We ran r2SCAN+rVV10 on Ba3AgUS6 (R-3c, No. 167) and found that its net magnetic moment μ is 0.00 μB per atom.

We ran r2SCAN on NaY2Se3 (Immm, No. 71) and found that its formation enthalpy is -1.99 eV/atom.

We ran r2SCAN+rVV10 on Eu2(C4O4)2(C2O4)·4H2O (P21/c, No. 14) and found that its me*[010] is 12 m0 and its [10−1]-direction electron mass is 15 m0.

We ran r2SCAN+rVV10 on GeTe2 (Ibam, No. 72) and found that its average Bader charge of Ge is 0.45 e and its average Bader charge of Te is -0.22 e.